DFT results

formula; space group; system; functional; remark; result; experiment
BiLaO3; R3c, no. 161; -; PBEsol; -; "lattice constant a 6.235 Å; length of lattice vector c 14.83 Å; ρ 7.902 g/cm3; average nearest-neighbor distance 2.287 Å; minimum first-shell distance around La 2.369 Å; maximum distance from La to its first-shell neighbors 2.485 Å"; -
Hf4ZrCN4; Imm2; -1.6% biaxial strain in the (001) plane; PBEsol; -; volume per atom 11.4 A^3/atom; -
Al3InN4; P3m1, no. 156; external pressure of 4 GPa; PBEsol; -; low-frequency dielectric constant 9.6; -
LuTiSeO6; P312; -; PBE; -; volume per atom 11.9 A^3/atom; -
Cd2SeTe; R3m, no. 160; +3% (0001) biaxial strain; PBE; -; computed direct band gap 0.361 eV; -
SnHf2SiO8; I-4m2, no. 119; -; LDA; -; computed direct band gap 3.578 eV; -
InGaAl2Se6; Cm; -; PBE; -; computed direct band gap 1.452 eV; -
Ga4N; Pm-3m, no. 221; -; vdW-DF-C09; -; E_form 0.26 eV per atom; -
Pd3Co; P63/mmc, no. 194; -; PBEsol; -; volume per atom 13.7 A^3/atom; -
rock-salt caesium bromide; Fm-3m, no. 225; -3% (001) biaxial strain; GW (G0W0@LDA); -; computed direct band gap 6.612 eV; unstrained CsBr (Pm-3m): band gap 7.3 eV
GeSb2Te4 (GST-124); -; two-dimensional (2D) nanosheet; PBE; -; computed E_gap 0.79 eV; -
W4Se5Te3; P3m1; -3.6% biaxial strain in the (0001) plane, other dimensions held; GLLB-SC; -; computed E_gap 0.91 eV; -
Ti2TaVSi4; Pmm2; +1.5% biaxial strain in the (001) plane, other dimensions held; PBE; -; average DOS within approximately ±0.2 eV of the Fermi level 0.533 states/eV per atom; -
Ag2Ga2Se3Te; P3m1; -; PBE+D3(BJ); -; E_form 0.01 eV per atom; -
AlTlSSe; R3m, no. 160; +2.25% (0001) biaxial strain; PET-OMat-S (machine-learned potential); -; "E_strained − E_unstrained 6.899 meV atom⁻¹; average of the two in-plane principal stresses (tension taken as positive) 2.159 GPa"; -
MoP; P-6m2; -; PBEsol; -; "lattice constant a 3.209 Å; length of lattice vector c 3.173 Å; ρ 7.449 g/cm3; average nearest-neighbor distance 2.439 Å; minimum first-shell distance around P 2.439 Å; maximum distance from P to its first-shell neighbors 2.439 Å"; a = 3.23 Å (hP2), density 7.34 g/cm³
B2NAs; P3m1; on the lattice of B2NP; PBEsol; -; "average DOS within approximately ±0.2 eV of the Fermi level 0.078 states/eV per atom; arithmetic mean of the Voigt and Reuss shear moduli 154.3 GPa; modulus of elasticity (Hill average) 389.4 GPa; single-crystal elastic constant C11 433.3 GPa; single-crystal elastic constant C12 159.5 GPa; single-crystal elastic constant C13 140.4 GPa"; -
SnCdF6; R-3, no. 148; -; PBE; without LO-TO splitting; maximum zone-center phonon frequency (no LO-TO splitting) 568 cm-1; -
PdLi2; P6/mmm, no. 191; -; r²SCAN; without LO-TO splitting; maximum zone-center phonon frequency (no LO-TO splitting) 470 cm-1; -
InGa3As2Sb2; P3m1; +1.6% biaxial strain in the (0001) plane; PET-MAD-S 1.6 (machine-learned potential); -; "E_strained − E_unstrained 4.748 meV atom⁻¹; average of the two in-plane principal stresses (tension taken as positive) 1.706 GPa"; -
Ti2Hf2CN3; Cm, no. 8; +1.6% (001) biaxial strain; PET-MAD-S 1.6 (machine-learned potential); -; "E_strained − E_unstrained 8.757 meV atom⁻¹; average of the two in-plane principal stresses (tension taken as positive) 7.800 GPa"; -
antifluorite diberyllium carbide; -; [111] axis strained by -2.25%, remaining dimensions unchanged; PBE; -; computed direct band gap 3.950 eV; -
Y4Te3; R-3m, no. 166; -; r²SCAN+rVV10; -; E_form -1.31 eV per atom; -
Co7NiSi8; R3; +0.75% biaxial strain in the (0001) plane; PBEsol; -; "average DOS within approximately ±0.4 eV of the Fermi level 0.309 states/eV per atom; E_strained − E_unstrained 1.618 meV atom⁻¹; average of the two in-plane principal stresses (tension taken as positive) 3.264 GPa"; -